Simulation summary

At the HSE06 level, W on Hf's site next to a vacancy of O in monoclinic HfO2 (P21/c) (charge -2, spin 1, on the O site with 3 Hf at a mean 2.08 Å, about C1 symmetry, nucleus: O with 2 Hf at 2.03 to 2.14 Å and 1 W at 2.06 Å, 2.06 Å from the atom with the most spin) (remark: the ground state is unsure) shows a principal component of A(¹⁷O) with the smallest absolute value of -1.06 MHz, an oxygen-17 hyperfine interaction tensor eigenvalue with the middle absolute value of -4.79 MHz, a ¹⁷O A-tensor eigenvalue of largest magnitude of 6.74 MHz and a core contribution to the ¹⁷O Fermi contact term of 3.38 MHz.

According to HSE06, a complex of a gallium vacancy and hafnium substituting for gallium (V_Ga–Hf_Ga) in monoclinic gallia (charge 0, spin 1, on the Ga site with 4 O at a mean 1.84 Å and the Ga site with 4 O at a mean 1.84 Å, about C2h symmetry, nucleus: O with 2 Ga at 1.98 to 1.99 Å, with the most spin, mean of 2 alike) has a principal component of A(¹⁷O) with the smallest absolute value of 44.4 MHz, an oxygen-17 hyperfine interaction tensor eigenvalue with the middle absolute value of 45.6 MHz, a ¹⁷O A-tensor eigenvalue of largest magnitude of -159 MHz and a core contribution to the ¹⁷O Fermi contact term of 58.2 MHz.

At the HSE06 level, a complex of a silicon vacancy and sulfur substituting for oxygen (V_Si–S_O) in α-quartz silicon(IV) oxide (charge -1, spin 1/2, about C1 symmetry, nucleus: O with 2 Si at 1.60 to 1.83 Å, 2.77 Å from the atom with the most spin) (remark: this charge is never the stable one) shows a principal component of A(¹⁷O) with the smallest absolute value of -2.43 MHz, an oxygen-17 hyperfine interaction tensor eigenvalue with the middle absolute value of -2.57 MHz, a ¹⁷O A-tensor eigenvalue of largest magnitude of -8.67 MHz and a core contribution to the ¹⁷O Fermi contact term of 1.24 MHz.

According to HSE06, ruthenium substituting for aluminum (Ru_Al) in corundum (aluminium oxide) (charge -2, spin 1/2, about C1 symmetry, nucleus: O with 4 Al at 1.84 to 2.02 Å, 4.77 Å from the atom with the most spin) (remark: this charge is never the stable one) has a principal component of A(¹⁷O) with the smallest absolute value of -5.03 MHz, an oxygen-17 hyperfine interaction tensor eigenvalue with the middle absolute value of -5.06 MHz, a ¹⁷O A-tensor eigenvalue of largest magnitude of -7.14 MHz and a core contribution to the ¹⁷O Fermi contact term of 0.38 MHz.